Computed values

We ran r2SCAN+rVV10 on Ag<sub>2</sub>CdSiS<sub>4</sub> in Pc, #7 and found that its density is 4.58 g/cm³, its energy above the convex hull of competing phases is -10 meV per atom and its atomization energy per atom is 3.65 eV atom⁻¹.
When TbZnSbO in P4/nmm is calculated with PBEsol, with the gap widened to HSE06's (remark: 4f levels left out), the electronic part of the relative permittivity after widening the bandgap to that of HSE06 is 11.5 and the total (electronic + ionic) dielectric constant with the gap shifted to that of HSE06 is 30.4.
When the (201) surface plane of SmNiSb<sub>2</sub> in P4/nmm, #129 (NM calculation) is calculated with r2SCAN, the work function is 4.41 eV.
When AgGaGe<sub>2</sub>Se<sub>6</sub> in Cc, #9 is calculated with r2SCAN, the G is 12 GPa and the tensile modulus is 30 GPa.